Computed values

At the DFT-LDA level, orthorhombic PdSe2 (space group Pbca) shows a density of states within about 0.4 eV of the Fermi energy of 0.570 states/eV per atom.
At the GGA-PBEsol level, a Sn-for-Al substitution (next to 3 Al, 3 Cu, 3 Ni and 1 Pt) in rhombohedral PtNiCuAl3 (space group R3m) (1 out of 12) shows a substitutional energy of 0.2 eV.
According to rev-vdW-DF2, monoclinic WMoTe4 (space group C2/m) has a unit-cell parameter a of 28.81 Å, a unit-cell parameter b of 3.537 Å, a c lattice constant of 6.124 Å, a D_calc of 8.608 g/cm^3, a mean NN distance of 2.733 Å and a conventional unit-cell parameter β of 102.3 °.
According to GGA-PBE, a Ge-for-Si substitution (site 1 of 2) in orthorhombic IrPtSi2 (space group Pmn2_1) (1 out of 16) has a unit-cell parameter a of 3.581 Å, a unit-cell parameter b of 5.484 Å, a c lattice constant of 6.098 Å, an avg. dopant–NN distance (8 neighbors) of 2.638 Å and a relative change in mean atomic volume of 0.606 %.
According to PBE+D3, a neutral Li vacancy (next to 6 Cl) in Li4Cl3Br (space group R-3m) (32-atom cell, from the pure elements) (remark: doubtful: it includes the strain energy of another functional's geometry) has an E_f of 4.4 eV.
At the GGA-PBE level, an orthorhombic PtNiAl2(100) slab (space group Pmn2_1) (8.3 Å thick layer) shows an electron work function of 4.7 eV.
At the PW91 level, a zinc-blende GaAs(110) slab (space group F-43m) (10.1 Å thick layer) (remark: doubtful: it includes the strain energy of another functional's geometry) shows a surface energy per unit area of 0.6 J m⁻². Experiment gives it a surface energy of 0.86 J/m² (zinc-blende, (110) face).
At the r2SCAN meta-GGA level, an orthorhombic GeSiO4(010) slab (space group Cmmm) (15.3 Å thick layer) shows an EA of 4.9 eV.
At the RPBE level, a neutral Bi-on-Co antisite defect in half-Heusler ZrCoBi (periodic cell with 24 atoms) shows a largest local magnetic moment (spin contribution) of 0.000 μ_B.
At the PET-OMat-S (machine-learned potential) level, a neutral missing As atom (site 2 of 2) in monoclinic In5PAs2Sb2 (space group Cm) (pure-element reservoirs, 30-atom supercell) shows an E_f of 2.0 eV.
At the GGA-PBEsol level, the (100) surface of NbTa (space group Cmmm) (6.5 Å film) shows a mean NN distance of 2.733 Å, a geometric slab thickness excluding atomic radii of 4.691 Å and a shortest interatomic distance d_min of 2.709 Å.
According to GGA-PBEsol, trigonal GaAlNP (space group P3m1) has a formation energy per atom of -0.5 eV per atom.